| formula | symmetry | case | theory | remark | result |
|---|---|---|---|---|---|
| HfRu2IrO8 | C2/m | +2.4% uniaxial strain along [100] | DFT-PBE | - | volume 11 Å³/atom |
| spinel CuV<sub>2</sub>S<sub>4</sub> | - | at a pressure of 4.5 GPa | vdW-DF-cx | - | net magnetic moment 0.0 μB/atom |
| Ge<sub>2</sub>BiSbTe<sub>5</sub> | Cm | +1.6% isotropic strain within the (001) plane | DFT-PBEsol | - | lattice constant a 13.66 Å; lattice constant b 6.138 Å; lattice constant c 9.567 Å; density 6.587 g/cm³; mean distance to the nearest neighbour 2.855 Å; shortest distance from Te to its first shell of neighbours 2.731 Å |
| In<sub>6</sub>AlGaS<sub>8</sub> | Amm2 | under biaxial strain of +2.4% in the (010) plane, other dimensions fixed | GLLB-SC | - | calculated band gap 1.9 eV |
| InGaO<sub>3</sub> | R32 | -2.25% isotropic strain within the (0001) plane | DFT-PBEsol | - | mean electron effective mass 0.17 m_e |
| Y<sub>2</sub>Co<sub>3</sub>Si<sub>5</sub> | C2/c | - | DFT-PBE | - | volume 15 Å³/atom |
| In5GaP6 | P-4m2 | - | DFT-PBE | - | hole mass (harmonic mean over directions) 0.112 m_e |
| Mg<sub>2</sub>Zn<sub>5</sub>S<sub>6</sub>Se | R3m | - | SevenNet-l3i5 (machine-learned potential) | without LO-TO splitting | highest zone-center phonon frequency 378 cm-1 |
| ordered Ge<sub>1.5</sub>Si<sub>1.5</sub>N<sub>4</sub> | P-6 | +1.5% isotropic strain within the (0001) plane | DFT-PBE | - | lowest optical phonon at the zone centre (negative if imaginary) 138.0 cm⁻¹; mean electronic relative permittivity 4.764; long-wavelength refractive index (mean over directions) 2.183; birefringence (extraordinary less ordinary index) -0.003 |
| Cs3La3Si2Br4 | Cc | - | DFT-PBE | - | bulk modulus 17 GPa |
| BaSc<sub>2</sub>ZrO<sub>6</sub> | R32 | - | HSEsol | - | calculated band gap 4.4 eV |
| Co<sub>2</sub>NI | P3m1 | - | PET-OMat-S (machine-learned potential) | without LO-TO splitting | highest zone-center phonon frequency 641 cm-1 |
| layered Li2MnO3 | C2/m | -0.75% uniaxial strain along [100] | DFT-PBEsol | not the ground state | net magnetic moment 0.5 μB/atom |
| ScYLu<sub>2</sub>O<sub>6</sub> | R32 | - | MACE-MPA-0 (machine-learned potential) | - | formation energy -3.6 eV/atom |
| HfTaReZn | F-43m | - | DFT-PBEsol | - | mean Fermi velocity 2.957 10⁵ m/s |
| Sr<sub>2</sub>BiTaO<sub>6</sub> | Amm2 | - | DFT-PBEsol | - | lattice constant a 8.130 Å; lattice constant b 6.154 Å; density 6.631 g/cm³; mean distance to the nearest neighbour 2.074 Å; shortest distance from Bi to its first shell of neighbours 2.205 Å; longest distance from Bi to its first shell of neighbours 2.359 Å |